Simulation summary

BaAl4O7 in Pmn21, neutral Al vacancy, site 4b at 0.25 0.18 0.47, Al-rich / DFT (r2SCAN) / formation energy 11.67 eV
Ca2ZrO4 in Pbam, neutral Zr vacancy, Zr-rich / DFT (r2SCAN) / formation energy 16.08 eV
CdZn7Se8 in F-43m, neutral Cd vacancy, Cd-rich / DFT (r2SCAN) / formation energy 3.40 eV
AlTiN₂ in P4/mmm, neutral Ti monovacancy, Ti-rich / DFT (r2SCAN) / formation energy 1.80 eV
Sc₂O₂S in P6₃/mmc, neutral Sc monovacancy, Sc-rich / DFT (r2SCAN) / formation energy 10.24 eV
La₂MnAgAs₂O₂ in P4̄m2, neutral Ag monovacancy, Ag-rich / DFT (r2SCAN) / formation energy 0.68 eV
MgGa in I4₁/a, neutral Mg monovacancy, Mg-rich / DFT (r2SCAN) / formation energy 0.92 eV
CoGa₂S₄ in I4̄, neutral Co monovacancy, Co-rich / DFT (r2SCAN) / formation energy 3.25 eV
wolframite-type ScNbO₄, neutral Sc monovacancy, Sc-rich / DFT (r2SCAN) / formation energy 13.95 eV
LiCuVO₄ in Imma, neutral vanadium monovacancy, V-rich / DFT (r2SCAN) / formation energy 11.47 eV
Zr₃CoRu₂ in P4/mmm, neutral Ru monovacancy, Ru-rich / DFT (r2SCAN) / formation energy 2.22 eV
Cu6Sn5 in C2/c, neutral Cu vacancy, site 4e at 0 0.16 0.25, Cu-rich / DFT (r2SCAN) / formation energy -0.01 eV
CaSnO₃ in R3̄, neutral Sn monovacancy, Sn-rich / DFT (r2SCAN) / formation energy 10.71 eV
Y₃ScRh₈ in R3m, neutral Rh monovacancy, Rh-rich growth, Wyckoff site 9b at x = 0.17, y = 0.83, z = 0.4 / DFT (r2SCAN) / formation energy 2.35 eV
SrMgSn in Pnma, neutral Sr monovacancy, Sr-rich / DFT (r2SCAN) / formation energy 2.47 eV
Sr₄Zn₃F₁₄ in P6̄2m, neutral F monovacancy, 2d site at (1/3, 2/3, 0.5), F-rich limit / DFT (r2SCAN) (remark: Another defect let the crystal relax to a form that is 2 meV per atom lower, so the crystal is unstable at 0 K, and these numbers are for the undistorted form) / formation energy 5.30 eV
La₆WO₁₂ in R3̄, neutral W monovacancy, W-rich / DFT (r2SCAN) / formation energy 15.07 eV
cuprorivaite (CaCuSi₄O₁₀), neutral Si monovacancy, Si-rich / DFT (r2SCAN) / formation energy 13.14 eV
L21 ScPd₂Al, neutral Sc monovacancy, Sc-rich / DFT (r2SCAN) / formation energy 1.85 eV
YBiO₄ in C2/c, neutral Y monovacancy, Y-rich / DFT (r2SCAN) / formation energy 14.18 eV
Rh₈Zn₅B₄ in Cmmm, neutral Rh monovacancy, 8p site at (0.17, 0.41, 0), rhodium-rich limit / DFT (r2SCAN) / formation energy 1.89 eV
Bi6Cr2O15 in Ccc2, neutral Bi vacancy, site 8d at 0.18 0.43 1, Bi-rich / DFT (r2SCAN) / formation energy 5.77 eV
Sr₂BN₂Cl in Pnma, neutral Sr monovacancy, Wyckoff position 4c at (0.17, 0.25, 0.56), Sr-rich limit / DFT (r2SCAN) / formation energy 6.78 eV
Al₄GeO₈ in C2/m, neutral O monovacancy, 4i site at (0.17, 0, 0.22), O-rich conditions / DFT (r2SCAN) / formation energy 5.84 eV